| formula | symmetry | method | result |
|---|---|---|---|
| Ni21Sb2P6 | #225 | r²SCAN | formation enthalpy -0.38 eV/atom |
| BaSrAu2As2 | P-3m1 | r2SCAN+rVV10 | reflectance at 450 nm 45 %; reflectance at 550 nm 44 %; reflectance at 633 nm 41 %; reflectance at 650 nm 40 % |
| ZrTi2As | #63 | r²SCAN | shortest Ti–As bond length 2.60 Å; shortest Zr–As bond length 2.80 Å |
| ErCr2Si2 | #139 | r²SCAN | chromium electric field gradient (Vzz) 2.30 ×10²¹ V/m²; Cr quadrupolar asymmetry parameter ηQ 0.00; abs(CQ) for Cr 8.35 MHz; max. NQR freq. (Cr) 4.18 MHz; silicon electric field gradient (Vzz) 1.69 ×10²¹ V/m²; Si quadrupolar asymmetry parameter ηQ 0.00 |
| La3Mg2Ga4 | #12 | r²SCAN | maximum ρλ over the transport axes 51.6 ×10⁻¹⁶ Ω m² |
| Hf4AuSiC2 | #187 | r²SCAN | density of states at the Fermi level with spin-orbit coupling 0.42 per eV per atom |
| Sr2YBiO6 | R-3 | r²SCAN | cell volume per atom 14.9 Å³/atom |
| Ta2VS6 | #8 | r2SCAN+rVV10 | cell volume per atom 19.2 Å³/atom |
| Lu2PoS2 | Immm | r2SCAN+rVV10 | shortest Lu–S bond length 2.65 Å; shortest Lu–Po bond length 3.06 Å |
| Y3IrZn3 | #12 | r²SCAN | reflectance at 450 nm 46 %; reflectance at 550 nm 52 %; reflectance at 633 nm 55 %; reflectance at 650 nm 55 % |
| Mg2NbRh5B2 | P4/mbm | r²SCAN | imaginary part of the interband dielectric function at 0.5 eV 59; imaginary part of the interband dielectric function at 0.75 eV 38; imaginary part of the interband dielectric function at 1 eV 29; imaginary part of the interband dielectric function at 1.25 eV 23; imaginary part of the interband dielectric function at 1.5 eV 20; imaginary part of the interband dielectric function at 2 eV 19 |
| SrSnP | P4/nmm | r2SCAN+rVV10 | imaginary part of the interband dielectric function at 3 eV 7.0; imaginary part of the interband dielectric function at 5 eV 9.5 |
| MnRhPt3 | #63 | r²SCAN | shortest Mn–Pt bond length 2.71 Å; shortest Rh–Pt bond length 2.71 Å; shortest Pt–Pt bond length 2.74 Å |
| Rb3TlTe2O8 | #164 | r²SCAN | mh* (ab plane) 2.2 m₀; m*h,∥c 38 m₀ |
| C15H18N2O2S | P-1 | r2SCAN+rVV10 shifted to the HSE06 gap | n (λ = 589 nm, E at 27° to a) 1.77; index of refraction at 589 nm along a principal axis tilted 21° from b 1.83; n(589 nm) at 27° from c 1.90 |
| Y6Fe | #62 | r²SCAN | iron electric field gradient (Vzz) 1.31 ×10²¹ V/m²; Fe quadrupolar asymmetry parameter ηQ 0.29 |
| K3NpBr6 | #14 | r2SCAN+rVV10 | b-axis hole mass mh,b 34 m₀ |
| Y4NiCr3O12 | #2 | HSE | calculated bandgap 1.57 eV |
| MnSbSe2 | #11 | r2SCAN+rVV10 | 3d-projected electron count per Mn site in the occupied bands 5.3; centroid of the occupied Mn 3d PDOS (EF = 0) -3.51 eV; 5s-projected electron count per Sb site in the occupied bands 1.8; centroid of the occupied Sb 5s PDOS (EF = 0) -8.90 eV; 5p-projected electron count per Sb site in the occupied bands 2.9; centroid of the occupied Sb 5p PDOS (EF = 0) -3.20 eV |
| Cu2PdF8 | #12 | r2SCAN+U+rVV10 | average partial charge on copper by Bader partitioning 1.46 e; average partial charge on palladium by Bader partitioning 1.91 e; average partial charge on fluorine by Bader partitioning -0.61 e |
| C8H8N4O2 | #2 | r2SCAN+SOC | valence-band spin splitting 0.00 meV; spin-splitting coefficient αVB 0.00 eV Å; conduction-band spin splitting 0.00 meV; conduction-band spin-splitting coefficient α 0.00 eV Å |
| VAs | #109 | r²SCAN | 3d-projected electron count per V site in the occupied bands 4.0; centroid of the occupied V 3d PDOS (EF = 0) -1.92 eV; 4s-projected electron count per As site in the occupied bands 1.6; centroid of the occupied As 4s PDOS (EF = 0) -11.66 eV; 4p-projected electron count per As site in the occupied bands 3.7; centroid of the occupied As 4p PDOS (EF = 0) -3.87 eV |
| CsKMnI4 | #11 | r2SCAN+U+rVV10 | shortest Mn–I bond length 2.69 Å; shortest K–I bond length 3.49 Å; shortest Cs–I bond length 3.75 Å |
| Rb3PbZn2F9 | #164 | r2SCAN+SOC | valence-band spin splitting 0.00 meV; spin-splitting coefficient αVB 0.00 eV Å; conduction-band spin splitting 0.00 meV; conduction-band spin-splitting coefficient α 0.00 eV Å |